## barium bismuth oxide (BaBiO$_{3}$) [Pm$\bar{3}$m, #221]
DFT (PBEsol) results
remark: doubtful: the cells may differ in a second way, such as a distortion that only some of them made, so their differences needn't come from the stated change
mean NN distance: 2.363 angstrom
min. Bi–1NN distance: 2.182 angstrom
longest Bi bond length in the first coordination shell: 2.182 angstrom

## HfS$_{3}$SeSn [Pm, #6]
SevenNet-0+D3(BJ) (machine-learned potential) results
E$_{f}$: -1.1 eV per atom

## Ga8Si3GeO4 [C2], +3% biaxial strain in the (100) plane
r2SCAN meta-GGA results
unit cell dimension a: 6.991 angstrom
b: 10.83 angstrom
c-axis length: 7.340 angstrom
mass per unit volume: 4.656 g/cm3
mean NN distance: 2.160 angstrom
min. Ga–1NN distance: 2.045 angstrom

## scandium nickel oxide (ScNiO$_{3}$) [R3c, #161]
DFT (PBEsol) results
softest optical mode frequency at q = 0 (negative if unstable): 91.40 1/cm

## Rh$_{3}$Ni$_{7}$ intermetallic [C2/m, #12], under biaxial strain of +2% in the (100) plane
r2SCAN meta-GGA results
density of states within about 0.2 eV of the Fermi energy: 1.126 states/eV per atom
spin polarisation of the electronic states near the Fermi level: -67.60 %
largest single-site spin moment (m$_{max}$): 0.929 Bohr magnetons

## CO$_{2}$ [R$\bar{3}$m, #166], pressure: 1 GPa
DD-PBE0 results
remark: doubtful: the result may have an error that comes from the set-up or the analysis
median photon energy of the optical transitions: 16.30 eV

## Ir$_{5}$Pd intermetallic [P4/mmm, #123]
r2SCAN meta-GGA results
V/N: 14 Å3/atom

## rubidium vanadium telluride (Rb$_{3}$VTe$_{4}$) [I$\bar{4}$3m, #217]
DFT (PBEsol) results
directionally averaged hole effective mass (harmonic mean): 0.691 mₑ
elastic constant C$_{11}$: 26.92 GPa
elastic constant C$_{12}$: 5.02 GPa
elastic constant C$_{44}$: -3.70 GPa

## FeCdGa$_{5}$ intermetallic [Ama2, #40], using the FeAl$_{5}$Cd cell parameters
r2SCAN meta-GGA results
density of states within about 0.4 eV of the Fermi energy: 0.344 states/eV per atom

## SrPtGa$_{6}$ intermetallic [P4/mmm, #123]
r2SCAN meta-GGA results
density of states within about 0.2 eV of the Fermi energy: 0.285 states/eV per atom

## AlB$_{2}$N$_{2}$P [P3m1, #156]
DFT (PBEsol) results
median photon energy of the optical transitions: 7.302 eV

## nickel tin phosphide (NiSn$_{2}$P$_{3}$) [Cm, #8]
DFT (PBEsol) results
E$_{f}$: -0.1 eV per atom

## NaSrHgBi intermetallic [F$\bar{4}$3m, #216], (001) plane strained biaxially by -4.5%, remaining dimensions unchanged
r2SCAN meta-GGA results
strain-induced change in total energy: 31.72 meV/atom
mean in-plane stress σ$_{∥}$ (positive = tensile): -4.015 GPa

## BrCl$_{5}$Cs$_{2}$Ge [I4mm, #107]
DFT (PBEsol) results
remark: doubtful
directionally averaged hole effective mass (harmonic mean): 1.324 mₑ

## CaO$_{6}$SeTi [P$\bar{3}$1c, #163]
vdW-DF-cx+U results
remark: doubtful: it includes the strain energy of another functional's geometry
relative energy vs. P312 ordering: -3.680 meV/atom

## magnesium cadmium sulfide (MgCdS$_{2}$) [P3m1, #156], under biaxial strain of +2% in the (10$\bar{1}$0) plane
DFT (PBEsol) results
directionally averaged hole effective mass (harmonic mean): 0.494 mₑ
strain-induced change in total energy: 4.497 meV/atom
mean in-plane stress σ$_{∥}$ (positive = tensile): 1.567 GPa